First-principles data

cubic Zr₄CN₃ [Pm3̄m, No. 221] was studied in PBE, where its density equals 7.045 g/cm³, its mean nearest-neighbor separation equals 2.311 angstrom, its a equals 4.622 angstrom, its average distance from N to its 6 nearest neighbors equals 2.311 angstrom and its average distance from C to its 6 nearest neighbors equals 2.311 angstrom.